DFT results

At the r2SCAN level, AlGa$_{2}$Pd$_{8}$ (space group Immm) shows an electrons per atom (filled shells, Pd 4d) of 9.3, a band centre from the Fermi level (filled shells, Pd 4d) of -2.82 eV, an electrons per atom (filled shells, Ga 4s) of 1.2, a band centre from the Fermi level (filled shells, Ga 4s) of -7.00 eV, an electrons per atom (filled shells, Ga 4p) of 2.0 and a band centre from the Fermi level (filled shells, Ga 4p) of -3.66 eV.